Within transition-state theory on r2SCAN+rVV10 (no better than guessing on published processes), the initial uptake of tricarbonyl(1,3-cyclohexadiene)ruthenium after the inhibitor butanethiol (100 Pa; a layer with a one-molecule gap in each cell wherever it stays) on bare TiN(100) versus amorphous SiO2 with 4.1 OH per nm² (precursor at 10 Pa) (remark: this method missed its lab check on sticking probabilities; first steps on ideal surfaces, not a film's selectivity; one patch of a glass that a learned potential made; the limits are for a further step that takes 1 s or no time; the slab has a lower form; this approach missed its lab check on selectivity; uptake on SiO2 may be too low; uptake on TiN(100) is rough) is found to have a lower bound on log10 of the TiN(100):SiO$_2$ uptake-rate ratio at 150 °C of -24.9, a lower bound on log10 of the TiN(100):SiO$_2$ uptake-rate ratio at 250 °C of -20.4, a lower bound on log10 of the TiN(100):SiO$_2$ uptake-rate ratio at 350 °C of -17.3, an upper bound on log10(r_TiN(100)/r_SiO$_2$) at 150 °C of -17.1, an upper bound on log10(r_TiN(100)/r_SiO$_2$) at 250 °C of -11.7 and an upper bound on log10(r_TiN(100)/r_SiO$_2$) at 350 °C of -10.2.